{"compound": "CaTiO₃ (calcium titanate)", "space_group": "R3c", "method": "r2SCAN", "static permittivity": 53.1, "experimental value": "CaTiO3 (perovskite, Pnma): static permittivity = 165 (ceramic, 298 K, 0 to 10 MHz)"}
{"compound": "SrPt2Sn2", "space_group": "C2/m", "method": "r2SCAN", "energy of formation [eV/atom]": -0.81}
{"compound": "alpha-germanium telluride", "space_group": "R3m", "method": "r2SCAN+rVV10", "density-of-states mass of the electrons [mₑ]": 0.61, "electron mass in the lightest direction [mₑ]": 0.09, "electron mass in the heaviest direction [mₑ]": 0.32, "electrons' distance to the next band at their edge [eV]": 0.29, "density-of-states mass of the holes [mₑ]": 0.86, "hole mass in the lightest direction [mₑ]": 0.15, "experimental value": "hole mass = 0.3 m_e (2e+20 carriers per cm³, density-of-states)"}
{"compound": "Cs₃BaF₅", "space_group": "Amm2", "method": "r2SCAN", "volume [Å³/atom]": 25.6}
{"compound": "Na₂Pb₂O₃", "space_group": "C2/c", "method": "r2SCAN", "net moment [μB/atom]": 0.00}
{"compound": "AgHoTe2", "space_group": "P-421m", "method": "phonons at Γ and the response to a field (PBEsol)", "static permittivity, as AMSET was given it": 19.3, "polar phonon's effective energy [meV]": 17}
{"compound": "TlNbWO6", "space_group": "R3m", "method": "r2SCAN", "energy of formation [eV/atom]": -2.24}
{"compound": "KBa₇", "space_group": "Im-3m", "method": "PBEsol, quasi-harmonic to first order", "mean linear thermal expansion at 300 K by PBEsol [10⁻⁶/K]": 21.3, "mean Grüneisen parameter at 300 K by PBEsol": 0.72, "thermal pressure coefficient at 300 K by PBEsol [MPa/K]": 0.52}
{"compound": "LiCrF₄", "space_group": "Cmmm", "method": "harmonic phonons (r2SCAN+U, with PBEsol+U's Born charges)", "lowest optical phonon at Γ (negative if imaginary) by r2SCAN+U [cm⁻¹]": 70, "highest phonon at Γ without the LO shift by r2SCAN+U [cm⁻¹]": 568, "lowest phonon among the waves that double the cell (negative if imaginary) by r2SCAN+U [cm⁻¹]": 77, "most imaginary phonon (negative, or 0 if there is none) by r2SCAN+U [cm⁻¹]": 0, "top of the phonon spectrum by r2SCAN+U [cm⁻¹]": 698, "mean phonon frequency by r2SCAN+U [cm⁻¹]": 330}
{"compound": "Rb2Ti2O5", "space_group": "C2/m", "method": "HSE06", "computed band gap [eV]": 5.15}
{"compound": "KNa2Au3H9", "space_group": "I4/mmm", "method": "r2SCAN", "net moment [μB/atom]": 0.00}
{"compound": "LiCu₂Si₂", "space_group": "I4/mmm", "method": "PBEsol", "net moment [μB/atom]": 0.00}
{"compound": "TlBH₄ (thallium(I) borohydride)", "space_group": "Cmcm", "method": "r2SCAN", "density [g/cm³]": 4.89, "energy above competing phases [meV/atom]": 8, "cohesive energy [eV/atom]": 3.01}
{"compound": "KOs2O6", "space_group": "Fm-3m", "method": "PBEsol", "net moment [μB/atom]": 0.00}
{"compound": "V6Al2H3", "space_group": "R32", "method": "r2SCAN", "net moment [μB/atom]": 0.00}
{"compound": "Zn2ScSbO6", "space_group": "R3", "method": "G0W0 with spin-orbit coupling", "computed band gap [eV]": 4.95}